Formula  Symmetry  Case  Theory  Remark  Result  lab value
TaIr5  Cmmm  (010) surface plane, 5.8 Å film  r2SCAN meta-GGA  -  surface energy 2.81 J/m^2  -
zircon-type bismuth vanadate  -  Cd substitutional on vanadium, 1 in 6  HSE06 hybrid DFT  -  computed widest gap in the density of states around E_F 1.913 eV; computed electronic gap between occupied and empty levels 0.000 eV  -
Ag4Hg2SiGeS8  Pm  -  HSE06 hybrid DFT  -  strong-absorption onset (α = 10 μm⁻¹) 3.156 eV; reflectance R at λ = 589 nm 19.74 %; index of refraction at 589 nm 2.591; optical constant k at λ = 589 nm 0.136; index of refraction at 193 nm 2.397; optical constant k at λ = 193 nm 1.252  -
chalcopyrite zinc tin phosphide  I-42d  -  DFT (PBEsol)  -  a-axis length 5.628 Å; lattice parameter c 11.26 Å  a = 5.65, c = 11.3 Å (chalcopyrite, 298 K)
Y2Fe3Si  P63/mmc  -  PET-OMat-S (machine-learned potential)  -  softest optical mode frequency at q = 0 (negative if unstable) 90.42 cm-1  -
Sc6Al2CN  I4/mmm  -  vdW-DF3-opt2  -  D(E) averaged from about 0.4 eV below to about 0.4 eV above E_F 0.364 states/eV per atom  -
ZnIn2TiO6  R3  neutral In vacancy (site 2 of 2), 40-atom cell, from the pure elements  SevenNet-l3i5+D3(BJ) (machine-learned potential)  -  E_f 7.32 eV  -
lead diselenide (PbSe2)  I4/mcm  Zr substitutional on Pb, 1 in 8  HSE06 hybrid DFT  -  computed widest gap in the density of states around E_F 0.536 eV; computed electronic gap between occupied and empty levels 0.000 eV  -
ordered Mg0.4Cd0.6S0.2Te0.8  Cm  -  r2SCAN meta-GGA  doubtful  orientationally averaged effective hole mass (harmonic average) 0.353 m₀  -
Cd2ZnSSe2  Cmc21  (110) surface, 6.2 Å film  HISS  -  E_vac − E_VBM 6.39 eV  -
yttrium orthoaluminate (YAlO3)  Pnma  W substitutional on Al, 1 in 8  HISS  doubtful  computed widest gap in the density of states around E_F 3.644 eV  -
SrMgZn  P4/nmm  -  MACE-MPA-0 (machine-learned potential)  -  softest optical mode frequency at q = 0 (negative if unstable) 72.65 cm-1  -
VPd2NiGe2  P-4m2  neutral Pd-on-vanadium antisite defect, 24-atom cell, from the pure elements  PET-OMat-S (machine-learned potential)  -  E_f -1.14 eV  -
Zr2Pt2AlBi  I-42d  -  DFT (PBEsol)  -  formation energy from the elements -0.92 eV per atom  -
Mg2Ni3B  R-3m  -  r2SCAN+rVV10  -  D(E) averaged from about 0.4 eV below to about 0.4 eV above E_F 0.442 states/eV per atom  -
LaFe3Ge2  P63/mmc  neutral interstitial N, 36-atom cell  r2SCAN+rVV10  -  D(E) averaged from about 0.4 eV below to about 0.4 eV above E_F 0.617 states/eV per atom; near-E_F spin polarization -27.15 %; largest atomic spin magnetic moment 2.850 μ_B  -